{"compound": "hexagonal Rb-Cd-Zn-Bi compound Rb2CdZnBi2", "space_group": "P-6m2", "system": "with the lattice vectors of Rb2CdZnSb2", "method": "r²SCAN", "calculated band gap [eV]": 0.00}
{"compound": "stannite-type Cu2CdGeTe4", "system": "[001] axis strained uniaxially by +1.6%", "method": "MS1", "calculated band gap [eV]": 0.00}
{"compound": "trigonal BaCa2Br6 (barium calcium bromide)", "space_group": "P-31m", "method": "TASK", "calculated band gap [eV]": 6.84}
{"compound": "orthorhombic Sr-Zn compound SrZn2", "space_group": "Cmmm", "method": "HSE", "calculated band gap [eV]": 0.00}
{"compound": "tetragonal KCd2AlS4 (potassium cadmium aluminum sulfide)", "space_group": "I-42m", "method": "DD-RSH-CAM", "calculated band gap [eV]": 3.08}
{"compound": "rhombohedral Li2HfI6 (lithium hafnium iodide)", "space_group": "R-3", "method": "HSE06+D3", "calculated band gap [eV]": 3.09}
{"compound": "tetragonal rutile SnO2", "method": "HSEsol", "calculated band gap [eV]": 3.07, "observed": "band gap = 3.6 eV (tetragonal)"}
{"compound": "trigonal Sc2InAlN4 (scandium indium aluminum nitride)", "space_group": "P3m1", "method": "r²SCAN", "calculated band gap [eV]": 2.18}
{"compound": "Ga5Al2PAs6", "space_group": "R3m", "method": "HISS+SOC", "calculated band gap [eV]": 2.12}
{"compound": "BiSbO3", "space_group": "Pna21", "method": "CAM-B3LYP", "calculated band gap [eV]": 6.24}
{"compound": "monoclinic S2 Se3 Te1 V3", "space_group": "Cm", "method": "r2SCAN+D3(BJ)", "remark": "doubtful: the gap is so narrow that the bands may be crossed or inverted", "calculated band gap [eV]": 0.11}
{"compound": "Ga3AlN3As", "space_group": "R3m", "system": "on the lattice of Ga3AlN3P", "method": "GGA-PBEsol", "calculated band gap [eV]": 0.00}
{"compound": "orthorhombic KNa2P (potassium sodium phosphide)", "space_group": "Pmmn", "system": "(001) in-plane biaxial strain of -0.75%", "method": "WC", "calculated band gap [eV]": 0.30}
{"compound": "rhombohedral Hg1 S4 Te1 Zn4", "space_group": "R3m", "method": "PBEsol0", "calculated band gap [eV]": 1.42}
{"compound": "tetragonal KAuSi2 (potassium gold silicide)", "space_group": "P4/mmm", "method": "HSE", "calculated band gap [eV]": 0.81}
{"compound": "tetragonal Y-Au-Cu compound Y3AuCu2", "space_group": "P4/mmm", "method": "HSE12", "calculated band gap [eV]": 0.00}
{"compound": "rhombohedral O3 P2", "space_group": "R3m", "method": "HSEsol", "calculated band gap [eV]": 5.36}
{"compound": "trigonal Ge1 Mg1 O6 Sc2", "space_group": "P-3m1", "system": "(0001) in-plane biaxial strain of -1.6%", "method": "M05-2X", "calculated band gap [eV]": 4.44}
{"compound": "Ti3Ni3GeSi2", "space_group": "P-62m", "system": "on the lattice of Ti3Pd3GeSi2", "method": "HSE", "calculated band gap [eV]": 0.00}
{"compound": "Ag5Cu", "space_group": "P4/mmm", "method": "r2SCAN+SOC", "calculated band gap [eV]": 0.00}
{"compound": "hexagonal TiS (titanium sulfide)", "space_group": "P-6m2", "method": "HSEsol+SOC", "calculated band gap [eV]": 0.00}
{"compound": "tetragonal Pb3 Se1 Sn1 Te3", "space_group": "P4/mmm", "system": "(001) in-plane biaxial strain of +2%", "method": "GGA-PBEsol", "calculated band gap [eV]": 0.00}
{"compound": "monoclinic Y5InN6 (yttrium indium nitride)", "space_group": "P2/m", "system": "(010) in-plane biaxial strain of +2.4%", "method": "GW (G0W0 from r2SCAN)", "calculated band gap [eV]": 1.23}
{"compound": "orthorhombic Sr-Ca-Au-Zn compound SrCaAu2Zn", "space_group": "Imm2", "method": "HSE", "calculated band gap [eV]": 0.00}
{"compound": "Mg2CdZnTe4", "space_group": "Pmm2", "system": "+1.12% shear strain between [010] and [100]", "method": "MN12-SX", "calculated band gap [eV]": 2.35}
{"compound": "rhombohedral Al4 Cd1 P4 Te1", "space_group": "R3m", "system": "[11-20] axis strained uniaxially by +1%", "method": "LDA", "remark": "doubtful: the gap is so narrow that the bands may be crossed or inverted", "calculated band gap [eV]": 0.02}
{"compound": "hexagonal Hf-Ti compound HfTi2", "space_group": "P-6m2", "method": "HSE", "calculated band gap [eV]": 0.00}
{"compound": "monoclinic Cu2 S1 Sc2 Se1 Te2", "space_group": "C2", "system": "with the lattice vectors of Cu2Ga2SeSTe2", "method": "HSE", "calculated band gap [eV]": 1.34}
{"compound": "rhombohedral Hf-Nb-Mo compound HfNbMo3", "space_group": "R3m", "method": "vdW-DF-cx", "calculated band gap [eV]": 0.00}
{"compound": "monoclinic Ca1 Cl1 O1", "space_group": "C2/m", "method": "HSE06+D3", "calculated band gap [eV]": 5.16}
{"compound": "orthorhombic BaMgAl2Si (barium magnesium aluminum silicide)", "space_group": "Imm2", "method": "SCAN", "calculated band gap [eV]": 0.00}
{"compound": "rhombohedral YSc3O6 (yttrium scandium oxide)", "space_group": "R-3", "method": "TASK", "calculated band gap [eV]": 5.46}